## SrGa3Al (I4mm)
DFT (r2SCAN) results
remark: doubtful
phonon resistivity ρph perpendicular to c at T = 300 K: 15.93 μΩ-cm
ρph(300 K) along c: 52.73 μΩ-cm
dimensionless electron–phonon coupling λel-ph: 0.353
mean free path le of conduction electrons at 300 K: 11.63 nm